RPBE at r2SCAN's lattice run on IGZO (P2/m, #10), pair made of O-site N and In-site W, Ga and Zn ordered in rows, charge +2, Cs symmetry finished: N-W bond distance at the defect site = 1.819 angstrom
r2SCAN ΔSCF on r2SCAN+rVV10 geometries run on dried amorphous SiO2, with strained, exposed Si and 1.4 free OH per nm², I atom (in HfI4; bonded to Hf; one of 3 alike) of reacted HfI4 (inserted into a surface Si-O bond), coverage 0.69 per nm² (remark: not checked against measurements; one small patch, and a learned potential made the glass; the surface is metastable, as it has a lower form; other products may be lower) finished: I 3d5/2 core-level shift (CLS) from the line of I bound to Hf in gas-phase HfI4 = -1.00 eV, I 3d5/2 initial-state shift vs. Hf-bound I in HfI4(g) = -0.43 eV, screening contribution to the I 3d5/2 binding energy shift with respect to I bound to Hf in gaseous HfI4 = -0.57 eV
rev-vdW-DF2 run on breakdown of CCHCCHC already adsorbed on cobalt (0001) into CCHC* and CHC* (remark: not checked against measurements) finished: ΔE_rxn (species adsorbed separately) = 0.32 eV
scalar-relativistic ωB97M-V run on an isolated pair of neutral K and W atoms, lowest electronic state found, relative to the separate atoms (remark: not checked against measurements; lacks spin-orbit coupling, which matters here) finished: E_int at R = 1 Å = 144.9 eV, E_int at R = 1.1 Å = 94.26 eV, E_int at R = 1.2 Å = 62.46 eV, E_int at R = 1.3 Å = 41.90 eV, E_int at R = 1.4 Å = 28.28 eV, E_int at R = 1.5 Å = 18.96 eV
HSE06 on r2SCAN geometries run on a-InGaZnO (In:Ga:Zn = 1:2:1), In atom (bonded to 5 O; to 6 O without the defect; 2.47 Å from the defect) at an O vacancy (charge +2; the missing O was bonded to 3 In; nearest metals In at 2.3 Å, In at 2.5 Å, In at 2.7 Å, Ga at 3.3 Å and Ga at 3.9 Å) (remark: such values missed their lab check, which had only other elements; a learned potential made the glass) finished: ¹¹⁵In nuclear quadrupole coupling constant (C_Q) = -351 MHz
r2SCAN+rVV10//rev-vdW-DF2 run on decomposition of surface-bound CH3NC(CH3)NCH to surface-bound CH3NC(CH3)NC and hydrogen adatom on Ru(10-15) (remark: not checked against measurements) finished: ΔE_rxn (species adsorbed separately) = -0.55 eV
ωB97M-V/SMD//B3LYP-D4 run on aqueous cleavage of the Si-C bond of Si(OH)3-CH2NH2 (a cluster model of a low-k film, as made or after a plasma) by water, 3 further explicit waters, in pure water, associative path (remark: this method missed its lab check) finished: Gibbs free energy barrier at 25 °C (largest rise from the reactants or any preceding minimum) = 100.8 kJ mol⁻¹, base-10 logarithm of the per-bond Eyring rate (s⁻¹) in neat water at 25 °C = -4.9
rev-vdW-DF2//r2SCAN+rVV10 run on otherwise clean Si(001)-2×1, reaction SiH2CH3* → SiH2* + CH3* (decomposition of an adsorbed fragment; the group's CH3 moves to a surface Si atom that is bonded to its site, and its Si atom bonds to a surface Si atom that is bonded to its site) at neighbouring atoms of two dimers in one row (Si-SiH2CH3 and Si-H), 2.36 nm² cell (remark: r2SCAN+rVV10 missed its lab check on barriers; a bare dimer is flat rather than buckled in some state) finished: activation energy barrier (Ea) = 0.97 eV, reverse activation energy = 1.09 eV
HSE06 on r2SCAN geometries run on amorphous InGaO_x (In/Ga = 3/1), In atom (neighbours O at 2.04, 2.06, 2.07 and 2.07 Å; nearest metal In at 3.42 Å; 2.53 Å from the defect) at an O vacancy (charge +1; the missing O was bonded to 2 In and 1 Ga; nearest metals Ga at 1.8 Å, In at 2.5 Å, In at 2.6 Å, Ga at 2.9 Å and In at 3.6 Å) (remark: a learned potential made the glass; it may ionize in a larger cell; this form is never the stable one in HSE06) finished: s-projected atomic spin population (PAW sphere) = 0.004 electrons, p-orbital spin population in the atom's PAW sphere = 0.004 electrons, spin-up minus spin-down d occupation in the atom's PAW sphere = 0.004 electrons
r2SCAN+rVV10 on rescaled rev-vdW-DF2 geometries run on Ru/Si-terminated CsCl-type RuSi(110) with one Ru atom replaced by Sn at a depth of 4.2 Å (remark: the same calculation in rev-vdW-DF2 missed its lab check on pure metals) finished: formation energy of substitutional Sn on the Ru site (relative to bulk solid α-Sn and Ru) = 5.41 eV
r2SCAN+rVV10 run on non-crystalline ZrSiO4, reaction Zr-O + H2O → Zr-OH + H-O of one molecule with one Zr-O bond, at one 2.23 Å bond picked as typical, with the attacked Zr bonded to 7 O, and the leaving O to 4 Zr at angles of 97°, 109° and 140° to the bond (remark: barely checked against measurements; a learned potential made the glass; other bonds change too; probably about 0.2 eV too low, to judge by coupled cluster on molecules; the search is unsure in glasses with a metal; the attacked bond doesn't fully break) finished: barrier height ΔE‡ relative to the infinitely separated molecule and glass = 0.99 eV
r²SCAN run on trinickel silicide (Pm-3m, #221), C bound to the Ni vacancy, C next to 5 Ni, including the vacancy's formation, C taken from diamond, removed Ni referred to the pure element (remark: not checked against measurements) finished: energy of solution ΔE_sol (ZPE not included) = 2.60 eV